Computed values

compound	symmetry	system	functional	remark	surface energy [J/m²]
Pb2TeO6	P312	(0001) surface	r2SCAN	-	0.37
Ba11Ca6MgB12N24(110) surface	Cm, monoclinic	-	r2SCAN+rVV10	may be polar	1.23
YOsIr(121) surface	Imma, orthorhombic	-	r2SCAN	-	2.22
Ba3SnGe3Se(100) surface	Pnma, orthorhombic	-	r2SCAN	perhaps lowered by a distortion	0.51
ZrPt(210) surface	P4/nmm, tetragonal	-	r2SCAN	-	1.66
Hf4AsN4Te(0001) surface	P-3m1, trigonal	-	r2SCAN	-	0.45
SrCdB2O5	C2/c	(110) surface	r2SCAN	-	0.63
KScZr2O2N2(0001) surface	R3m, rhombohedral	-	r2SCAN	-	0.49